Relaxed structures from a DFT study of a neutral Sb atom on P's site in clean InP(111)A-2×2

They can include metastable forms and reference structures, such as a clean host or a free molecule. Learned potentials proposed many of the starting structures, and made any amorphous part.

A slab (H9In57P59Sb), relaxed in r2SCAN+rVV10 with the first 33 atoms held:
126
Lattice="14.4172 0 0 7.2086 12.4857 0 0 0 27.5" pbc="T T F"
H 12.014 0 6
H 1.201 2.081 6
H 8.41 2.081 6
H 4.806 4.162 6
H 8.41 6.243 6
H 15.619 6.243 6
H 12.014 8.324 6
H 8.41 10.405 6
H 15.619 10.405 6
P 4.806 0 7.43
P 12.014 0 7.43
P 1.201 2.081 7.43
P 8.41 2.081 7.43
P 4.806 4.162 7.43
P 12.014 4.162 7.43
P 8.41 6.243 7.43
P 15.619 6.243 7.43
P 4.806 8.324 7.43
P 12.014 8.324 7.43
P 8.41 10.405 7.43
P 15.619 10.405 7.43
In 0 0 8.28
In 7.209 0 8.28
In 3.604 2.081 8.28
In 10.813 2.081 8.28
In 7.209 4.162 8.28
In 14.417 4.162 8.28
In 3.604 6.243 8.28
In 10.813 6.243 8.28
In 7.209 8.324 8.28
In 14.417 8.324 8.28
In 10.813 10.405 8.28
In 18.022 10.405 8.28
P 0 0 10.805
P 7.256 0.003 10.833
P 10.786 2.041 10.833
P 3.583 2.124 10.833
P 7.208 4.162 10.809
P 14.473 4.162 10.831
P 3.583 6.2 10.833
P 10.786 6.282 10.833
P 7.256 8.321 10.833
P 14.417 8.324 10.805
P 10.785 10.357 10.831
P 17.994 10.453 10.831
In 2.428 -0.001 11.639
In 13.204 2.104 11.639
In 13.204 6.22 11.639
In 16.846 8.325 11.639
In 5.993 10.383 11.639
In 13.202 10.426 11.639
In 5.997 2.063 11.655
In 9.632 4.162 11.655
In 5.997 6.261 11.655
In 9.609 0.005 11.778
In 2.409 4.162 11.778
In 9.609 8.318 11.778
P 6.007 2.081 14.216
P 13.214 2.088 14.195
P 9.611 4.162 14.216
P 6.008 6.242 14.216
P 13.214 6.236 14.195
P 16.827 8.326 14.195
P 13.211 10.41 14.195
P 20.419 10.4 14.195
P 9.618 12.484 14.195
P 9.607 0.008 14.3
P 2.412 4.162 14.3
P 9.607 8.315 14.3
In 4.806 0 15.088
In 12.031 0.002 15.056
In 1.195 2.065 15.056
In 8.4 2.098 15.102
In 4.826 4.162 15.103
In 12.014 4.162 15.088
In 8.4 6.225 15.103
In 15.612 6.258 15.056
In 4.806 8.323 15.089
In 12.031 8.321 15.056
In 8.4 10.418 15.056
In 15.609 10.391 15.056
P 12.016 0.004 17.599
P 1.205 2.077 17.599
P 12.018 4.161 17.642
P 15.622 6.247 17.599
P 12.016 8.319 17.599
P 19.221 8.326 17.642
P 8.405 10.404 17.599
P 15.614 10.405 17.599
P 12.013 12.482 17.642
P 8.406 2.088 17.654
P 4.813 4.162 17.655
P 8.406 6.236 17.655
In 0 0 18.429
In 14.417 8.324 18.429
In 3.588 2.091 18.524
In 10.812 2.06 18.523
In 7.209 4.162 18.538
In 14.452 4.162 18.491
In 18.004 6.231 18.524
In 10.812 6.262 18.524
In 7.227 8.333 18.524
In 10.796 10.375 18.491
In 18.005 10.434 18.492
In 14.436 12.476 18.523
P -0.001 0.001 21.03
P 14.416 8.325 21.03
P 10.761 1.806 21.11
P 3.394 2.261 21.11
P 14.787 4.162 21.07
P 17.808 6.061 21.11
P 10.762 6.516 21.11
P 7.472 8.417 21.11
P 10.627 10.085 21.07
P 17.837 10.724 21.071
P 14.681 12.393 21.11
In 13.205 2.247 21.174
In 13.206 6.077 21.174
In 16.967 8.397 21.174
In 20.287 10.314 21.174
In 13.078 10.496 21.174
In 9.759 12.412 21.174
In 5.809 1.736 21.273
In 10.009 4.161 21.273
In 5.807 6.589 21.273
Sb 7.207 4.164 21.417

A slab (H9In57P59Sb), relaxed in r2SCAN+rVV10 with the first 33 atoms held:
126
Lattice="14.4172 0 0 7.2086 12.4857 0 0 0 27.5" pbc="T T F"
H 12.014 0 6
H 1.201 2.081 6
H 8.41 2.081 6
H 4.806 4.162 6
H 8.41 6.243 6
H 15.619 6.243 6
H 12.014 8.324 6
H 8.41 10.405 6
H 15.619 10.405 6
P 4.806 0 7.43
P 12.014 0 7.43
P 1.201 2.081 7.43
P 8.41 2.081 7.43
P 4.806 4.162 7.43
P 12.014 4.162 7.43
P 8.41 6.243 7.43
P 15.619 6.243 7.43
P 4.806 8.324 7.43
P 12.014 8.324 7.43
P 8.41 10.405 7.43
P 15.619 10.405 7.43
In 0 0 8.28
In 7.209 0 8.28
In 3.604 2.081 8.28
In 10.813 2.081 8.28
In 7.209 4.162 8.28
In 14.417 4.162 8.28
In 3.604 6.243 8.28
In 10.813 6.243 8.28
In 7.209 8.324 8.28
In 14.417 8.324 8.28
In 10.813 10.405 8.28
In 18.022 10.405 8.28
P 7.26 0 10.832
P 14.416 0.001 10.807
P 10.788 2.038 10.833
P 3.58 2.124 10.832
P 7.21 4.162 10.807
P 14.467 4.161 10.832
P 3.579 6.2 10.832
P 10.787 6.286 10.832
P 7.259 8.324 10.832
P 14.415 8.321 10.807
P 10.788 10.362 10.832
P 17.996 10.449 10.832
In 2.426 0 11.643
In 5.996 2.06 11.644
In 13.203 2.102 11.646
In 9.636 4.162 11.647
In 13.202 6.218 11.647
In 5.996 6.263 11.643
In 16.843 8.325 11.643
In 5.995 10.384 11.644
In 13.205 10.425 11.643
In 9.612 0.001 11.78
In 2.404 4.162 11.775
In 9.612 8.324 11.775
P 2.406 0.001 14.2
P 6.005 2.076 14.202
P 13.213 2.086 14.205
P 9.617 4.162 14.206
P 6.007 6.245 14.2
P 13.209 6.231 14.207
P 16.824 8.325 14.201
P 6.004 10.4 14.202
P 13.215 10.408 14.201
P 9.613 0.002 14.302
P 2.403 4.163 14.297
P 9.612 8.325 14.297
In 12.034 0 15.075
In 1.193 2.067 15.07
In 8.4 2.098 15.075
In 4.823 4.161 15.069
In 12.01 4.154 15.108
In 8.403 6.229 15.069
In 15.608 6.259 15.066
In 4.806 8.321 15.086
In 12.034 8.322 15.066
In 8.401 10.42 15.069
In 15.611 10.391 15.073
In 12.013 12.484 15.086
P 12.022 0.005 17.621
P 1.203 2.085 17.615
P 8.412 2.09 17.621
P 4.81 4.163 17.614
P 8.414 6.246 17.615
P 15.613 6.245 17.609
P 4.807 8.318 17.638
P 12.019 8.319 17.609
P 8.409 10.409 17.614
P 15.621 10.409 17.62
P 12.01 12.483 17.639
P 12.008 4.15 17.669
In 14.419 8.327 18.448
In 0.008 0.007 18.456
In 7.227 0.008 18.506
In 3.595 2.102 18.511
In 7.211 4.172 18.456
In 14.442 4.163 18.521
In 18.002 6.219 18.509
In 10.802 6.263 18.521
In 7.234 8.326 18.512
In 10.803 10.376 18.509
In 18.02 10.423 18.505
In 10.797 2.051 18.554
P 7.475 0.014 21.093
P 3.453 2.334 21.095
P 7.171 4.214 21.054
P 14.768 4.211 21.093
P 17.85 5.983 21.094
P 10.679 6.569 21.092
P 7.505 8.32 21.095
P 14.42 8.33 21.05
P 10.673 10.128 21.094
P 17.9 10.639 21.092
P 7.27 12.481 21.054
In 5.916 1.962 21.196
In 13.127 6.089 21.202
In 5.878 6.433 21.186
In 16.993 8.317 21.188
In 5.951 10.265 21.196
In 13.124 10.552 21.188
In 9.839 12.468 21.186
In 13.24 2.248 21.302
In 9.742 4.265 21.301
Sb 10.547 1.621 21.402

A slab (H9In57P59Sb), relaxed in r2SCAN+rVV10 with the first 33 atoms held:
126
Lattice="14.4172 0 0 7.2086 12.4857 0 0 0 27.5" pbc="T T F"
H 12.014 0 6
H 1.201 2.081 6
H 8.41 2.081 6
H 4.806 4.162 6
H 8.41 6.243 6
H 15.619 6.243 6
H 12.014 8.324 6
H 8.41 10.405 6
H 15.619 10.405 6
P 4.806 0 7.43
P 12.014 0 7.43
P 1.201 2.081 7.43
P 8.41 2.081 7.43
P 4.806 4.162 7.43
P 12.014 4.162 7.43
P 8.41 6.243 7.43
P 15.619 6.243 7.43
P 4.806 8.324 7.43
P 12.014 8.324 7.43
P 8.41 10.405 7.43
P 15.619 10.405 7.43
In 0 0 8.28
In 7.209 0 8.28
In 3.604 2.081 8.28
In 10.813 2.081 8.28
In 7.209 4.162 8.28
In 14.417 4.162 8.28
In 3.604 6.243 8.28
In 10.813 6.243 8.28
In 7.209 8.324 8.28
In 14.417 8.324 8.28
In 10.813 10.405 8.28
In 18.022 10.405 8.28
P 7.258 0 10.833
P 14.415 0 10.809
P 10.788 2.039 10.833
P 3.56 2.126 10.824
P 7.209 4.162 10.807
P 14.466 4.164 10.836
P 3.579 6.198 10.836
P 10.796 6.303 10.825
P 7.26 8.323 10.836
P 14.418 8.325 10.809
P 10.787 10.363 10.836
P 18.005 10.434 10.825
In 5.973 2.06 11.622
In 9.646 4.181 11.622
In 2.423 -0.001 11.653
In 13.204 2.102 11.65
In 13.206 6.224 11.653
In 5.996 6.263 11.651
In 16.843 8.321 11.653
In 5.998 10.383 11.653
In 13.203 10.426 11.65
In 16.818 4.165 11.787
In 9.611 8.327 11.787
In 16.83 12.469 11.756
P 2.41 0.001 14.213
P 5.968 2.077 14.173
P 13.219 2.085 14.211
P 9.635 4.194 14.174
P 13.212 6.237 14.213
P 6.002 6.251 14.213
P 16.823 8.328 14.212
P 13.21 10.404 14.211
P 20.419 10.404 14.212
P 2.407 4.163 14.311
P 9.609 8.321 14.311
P 16.834 12.462 14.273
In 8.398 2.101 14.897
In 12.035 0.007 15.089
In 1.198 2.067 15.088
In 4.828 4.169 15.094
In 12.02 4.155 15.109
In 8.393 6.227 15.094
In 15.61 6.259 15.079
In 12.028 8.32 15.088
In 19.22 8.329 15.105
In 8.4 10.42 15.079
In 15.602 10.39 15.09
In 12.017 12.477 15.109
P 1.213 2.081 17.635
Sb 8.412 2.079 17.65
P 4.766 4.191 17.646
P 15.619 6.245 17.623
P 8.404 6.292 17.646
P 12.008 8.314 17.635
P 8.409 10.405 17.623
P 15.615 10.354 17.64
P 19.269 12.463 17.64
P 12.063 4.183 17.668
P 19.217 8.335 17.66
P 11.972 12.454 17.668
In 3.602 2.098 18.544
In 14.478 4.169 18.544
In 10.799 6.254 18.544
In 17.989 6.253 18.542
In 14.403 8.292 18.476
In 7.217 8.358 18.543
In 10.777 10.356 18.544
In 18.006 10.431 18.545
In 7.244 12.481 18.476
In 10.986 2.06 18.627
In 7.12 4.315 18.574
In 14.35 12.327 18.627
P 0.012 0.006 21.082
P 3.465 2.327 21.123
P 14.752 4.185 21.129
P 17.861 6.003 21.127
P 10.668 6.486 21.123
P 7.497 8.343 21.127
P 14.405 8.316 21.082
P 10.626 10.126 21.128
P 17.865 10.674 21.127
P 10.728 1.832 21.202
In 5.927 1.924 21.243
P 7.191 4.191 21.177
In 9.786 4.152 21.242
In 13.128 6.075 21.225
In 16.987 8.338 21.227
In 20.328 10.268 21.227
P 14.675 12.435 21.202
In 9.8 12.477 21.225
In 13.181 2.256 21.285
In 5.899 6.431 21.27
In 13.082 10.522 21.285

A slab (H9In57P59Sb), relaxed in r2SCAN+rVV10 with the first 33 atoms held:
126
Lattice="14.4172 0 0 7.2086 12.4857 0 0 0 27.5" pbc="T T F"
H 12.014 0 6
H 1.201 2.081 6
H 8.41 2.081 6
H 4.806 4.162 6
H 8.41 6.243 6
H 15.619 6.243 6
H 12.014 8.324 6
H 8.41 10.405 6
H 15.619 10.405 6
P 4.806 0 7.43
P 12.014 0 7.43
P 1.201 2.081 7.43
P 8.41 2.081 7.43
P 4.806 4.162 7.43
P 12.014 4.162 7.43
P 8.41 6.243 7.43
P 15.619 6.243 7.43
P 4.806 8.324 7.43
P 12.014 8.324 7.43
P 8.41 10.405 7.43
P 15.619 10.405 7.43
In 0 0 8.28
In 7.209 0 8.28
In 3.604 2.081 8.28
In 10.813 2.081 8.28
In 7.209 4.162 8.28
In 14.417 4.162 8.28
In 3.604 6.243 8.28
In 10.813 6.243 8.28
In 7.209 8.324 8.28
In 14.417 8.324 8.28
In 10.813 10.405 8.28
In 18.022 10.405 8.28
P 7.259 0 10.835
P 10.787 2.037 10.833
P 3.579 2.124 10.835
P 7.195 4.162 10.8
P 14.468 4.162 10.833
P 3.579 6.2 10.836
P 10.788 6.286 10.833
P 7.259 8.324 10.835
P 14.424 8.336 10.8
P 10.788 10.362 10.836
P 17.996 10.448 10.835
P 7.215 12.474 10.8
In 13.213 2.086 11.626
In 9.617 4.162 11.626
In 13.213 6.237 11.626
In 2.428 0.001 11.652
In 5.995 2.058 11.652
In 5.995 6.265 11.652
In 16.845 8.323 11.652
In 5.994 10.383 11.652
In 13.202 10.426 11.652
In 9.612 0 11.784
In 2.403 4.162 11.784
In 9.612 8.323 11.784
P 2.403 0.007 14.211
P 6.013 2.077 14.211
P 13.229 2.059 14.177
P 9.586 4.162 14.177
P 6.013 6.246 14.211
P 13.228 6.265 14.177
P 16.82 8.317 14.211
P 13.21 10.401 14.211
P 20.418 10.408 14.211
P 2.409 4.162 14.309
P 9.608 8.329 14.309
P 16.817 12.48 14.309
In 12.014 4.162 14.938
In 4.806 0 15.085
In 12.022 0.004 15.095
In 8.409 2.089 15.095
In 15.611 2.076 15.095
In 4.832 4.162 15.084
In 8.409 6.234 15.095
In 15.611 6.248 15.095
In 4.806 8.323 15.085
In 12.022 8.32 15.095
In 8.397 10.427 15.084
In 15.606 10.382 15.084
P 4.806 0 17.635
P 1.243 2.064 17.647
P 8.376 2.053 17.647
P 4.823 4.161 17.63
P 8.375 6.27 17.647
P 15.66 6.259 17.647
P 4.806 8.324 17.635
P 12.008 8.368 17.647
P 8.402 10.419 17.63
P 15.61 10.39 17.63
P 19.216 12.441 17.647
Sb 12.014 4.162 17.702
In 14.412 0.009 18.479
In 3.631 2.09 18.528
In 7.22 4.161 18.48
In 3.632 6.232 18.528
In 14.412 8.314 18.48
In 7.203 8.352 18.528
In 10.792 10.423 18.528
In 17.999 10.386 18.528
In 14.413 12.457 18.528
In 10.708 1.897 18.663
In 14.629 4.161 18.663
In 10.706 6.427 18.664
P 14.411 0.009 21.083
P 3.468 2.338 21.11
P 7.217 4.163 21.084
P 3.467 5.984 21.11
P 7.501 8.336 21.11
P 14.411 8.316 21.083
P 10.657 10.157 21.109
P 17.866 10.651 21.11
P 14.71 12.475 21.11
In 2.578 0.008 21.216
In 5.927 1.923 21.216
In 5.927 6.401 21.216
In 16.996 8.314 21.216
In 20.329 10.257 21.216
In 13.12 10.553 21.216
P 10.653 1.805 21.252
In 13.12 2.247 21.26
In 9.801 4.161 21.259
P 14.735 4.163 21.252
In 13.12 6.077 21.259
P 10.654 6.516 21.252

A slab (H9In57P59Sb), relaxed in r2SCAN+rVV10 with the first 33 atoms held:
126
Lattice="14.4172 0 0 7.2086 12.4857 0 0 0 27.5" pbc="T T F"
H 12.014 0 6
H 1.201 2.081 6
H 8.41 2.081 6
H 4.806 4.162 6
H 8.41 6.243 6
H 15.619 6.243 6
H 12.014 8.324 6
H 8.41 10.405 6
H 15.619 10.405 6
P 4.806 0 7.43
P 12.014 0 7.43
P 1.201 2.081 7.43
P 8.41 2.081 7.43
P 4.806 4.162 7.43
P 12.014 4.162 7.43
P 8.41 6.243 7.43
P 15.619 6.243 7.43
P 4.806 8.324 7.43
P 12.014 8.324 7.43
P 8.41 10.405 7.43
P 15.619 10.405 7.43
In 0 0 8.28
In 7.209 0 8.28
In 3.604 2.081 8.28
In 10.813 2.081 8.28
In 7.209 4.162 8.28
In 14.417 4.162 8.28
In 3.604 6.243 8.28
In 10.813 6.243 8.28
In 7.209 8.324 8.28
In 14.417 8.324 8.28
In 10.813 10.405 8.28
In 18.022 10.405 8.28
P 0.004 0.001 10.811
P 10.806 2.008 10.817
P 3.582 2.124 10.837
P 7.187 4.162 10.794
P 14.475 4.162 10.837
P 3.582 6.2 10.837
P 10.806 6.316 10.817
P 7.257 8.329 10.837
P 14.421 8.323 10.811
P 10.788 10.36 10.837
P 17.996 10.449 10.837
P 14.466 12.481 10.837
In 9.644 4.162 11.494
In 2.43 0 11.653
In 5.998 2.051 11.66
In 13.215 2.105 11.66
In 13.215 6.219 11.66
In 5.997 6.272 11.66
In 16.847 8.324 11.653
In 13.202 10.42 11.658
In 20.411 10.389 11.658
In 2.41 4.162 11.791
In 9.604 8.328 11.795
In 16.813 12.481 11.795
P 2.409 0 14.214
P 5.957 2.046 14.224
P 13.265 2.061 14.223
Sb 9.621 4.162 14.246
P 5.957 6.277 14.224
P 13.264 6.263 14.223
P 16.826 8.324 14.214
P 13.208 10.397 14.219
P 20.417 10.412 14.219
P 2.415 4.162 14.316
P 9.609 8.38 14.321
P 16.818 12.43 14.321
In 12.029 0.008 15.102
In 1.23 2.06 15.103
In 4.832 4.162 15.101
In 15.647 6.263 15.103
In 12.029 8.316 15.102
In 19.202 8.354 15.12
In 15.596 10.355 15.102
In 8.387 10.454 15.101
In 11.994 12.455 15.12
In 8.307 1.937 15.172
In 12.204 4.162 15.191
In 8.307 6.386 15.171
P 12.016 0 17.648
P 4.807 4.161 17.647
P 12.016 8.323 17.648
P 1.212 2.082 17.653
P 8.394 2.051 17.704
P 12.063 4.162 17.73
P 15.629 6.241 17.653
P 8.394 6.272 17.704
P 4.812 8.334 17.677
P 8.405 10.412 17.651
P 15.613 10.397 17.651
P 12.021 12.475 17.677
In 14.417 0.007 18.488
In 3.604 2.092 18.549
In 7.204 4.161 18.488
In 3.604 6.231 18.548
In 14.417 8.316 18.489
In 10.797 10.383 18.55
In 10.809 2.059 18.553
In 14.484 4.161 18.604
In 10.809 6.264 18.553
In 7.224 8.351 18.598
In 18.005 10.425 18.55
In 14.433 12.457 18.598
P 14.409 0.007 21.094
P 10.668 1.828 21.138
P 3.455 2.332 21.131
P 7.203 4.163 21.098
P 17.872 5.99 21.131
P 10.668 6.495 21.138
P 14.41 8.318 21.094
P 10.645 10.141 21.132
P 17.854 10.667 21.132
In 5.915 1.922 21.246
In 13.126 2.246 21.248
In 9.786 4.161 21.235
P 14.728 4.163 21.189
In 13.127 6.078 21.247
In 5.914 6.403 21.247
P 7.486 8.345 21.18
In 16.994 8.325 21.231
In 9.785 12.483 21.231
P 14.694 12.466 21.18
In 20.314 10.265 21.254
In 13.105 10.544 21.254

A slab (H9In57P59Sb), relaxed in r2SCAN+rVV10 with the first 33 atoms held:
126
Lattice="14.4172 0 0 7.2086 12.4857 0 0 0 27.5" pbc="T T F"
H 12.014 0 6
H 1.201 2.081 6
H 8.41 2.081 6
H 4.806 4.162 6
H 8.41 6.243 6
H 15.619 6.243 6
H 12.014 8.324 6
H 8.41 10.405 6
H 15.619 10.405 6
P 4.806 0 7.43
P 12.014 0 7.43
P 1.201 2.081 7.43
P 8.41 2.081 7.43
P 4.806 4.162 7.43
P 12.014 4.162 7.43
P 8.41 6.243 7.43
P 15.619 6.243 7.43
P 4.806 8.324 7.43
P 12.014 8.324 7.43
P 8.41 10.405 7.43
P 15.619 10.405 7.43
In 0 0 8.28
In 7.209 0 8.28
In 3.604 2.081 8.28
In 10.813 2.081 8.28
In 7.209 4.162 8.28
In 14.417 4.162 8.28
In 3.604 6.243 8.28
In 10.813 6.243 8.28
In 7.209 8.324 8.28
In 14.417 8.324 8.28
In 10.813 10.405 8.28
In 18.022 10.405 8.28
P 0.006 0 10.811
P 7.229 0 10.82
P 3.579 2.126 10.837
P 10.803 2.063 10.82
P 7.205 4.167 10.811
P 14.469 4.161 10.837
P 3.578 6.199 10.837
P 10.787 6.287 10.837
P 7.26 8.324 10.837
P 14.414 8.319 10.811
P 10.787 10.36 10.837
P 18.011 10.422 10.82
In 9.612 0 11.649
In 2.432 0 11.658
In 5.994 2.071 11.66
In 13.214 2.097 11.66
In 9.626 4.169 11.66
In 13.201 6.217 11.658
In 5.992 6.268 11.657
In 16.835 8.317 11.66
In 6.005 10.388 11.66
In 13.202 10.414 11.66
In 2.403 4.162 11.788
In 9.612 8.324 11.788
P 2.42 0 14.219
P 5.956 2.109 14.223
P 13.265 2.111 14.223
P 9.613 4.22 14.223
P 13.207 6.228 14.219
P 5.998 6.258 14.219
P 16.821 8.265 14.223
P 6.057 10.374 14.223
P 13.164 10.377 14.223
P 2.402 4.162 14.313
P 9.611 8.324 14.313
Sb 9.611 0 14.369
In 4.814 0 15.119
In 1.23 2.068 15.105
In 4.801 4.193 15.105
In 12.01 4.154 15.119
In 15.594 6.223 15.105
In 8.385 6.262 15.104
In 12.01 8.293 15.105
In 19.219 8.331 15.119
In 8.439 10.416 15.104
In 12.226 0 15.167
In 8.304 2.264 15.167
In 15.512 10.22 15.167
P 4.805 0 17.672
P 12.057 -0.001 17.701
P 1.209 2.076 17.654
P 8.389 2.117 17.7
P 4.806 4.171 17.654
P 12.015 4.162 17.672
P 8.402 6.247 17.654
P 15.611 6.238 17.654
P 4.806 8.323 17.672
P 12.015 8.314 17.654
P 8.418 10.409 17.654
P 15.597 10.368 17.701
In 0.033 -0.001 18.537
In 7.226 0 18.548
In 10.804 2.065 18.548
In 7.192 4.19 18.537
In 14.401 8.295 18.538
In 18.013 10.419 18.548
In 3.6 2.104 18.553
In 14.44 4.153 18.553
In 18.004 6.227 18.553
In 10.794 6.258 18.553
In 7.232 8.331 18.553
In 10.809 10.381 18.553
P 0.015 0.001 21.142
P 7.506 0 21.134
P 10.663 1.823 21.134
P 3.463 2.337 21.137
P 7.199 4.177 21.142
P 14.711 4.156 21.137
P 17.869 5.992 21.137
P 10.66 6.492 21.137
P 7.502 8.331 21.137
P 14.408 8.31 21.141
P 10.671 10.147 21.136
P 17.872 10.661 21.134
In 5.923 1.927 21.242
In 13.125 2.231 21.241
In 9.785 4.157 21.241
In 13.117 6.073 21.249
In 5.909 6.414 21.25
In 16.994 8.327 21.241
In 20.333 10.255 21.242
In 13.131 10.558 21.241
In 9.807 12.484 21.248
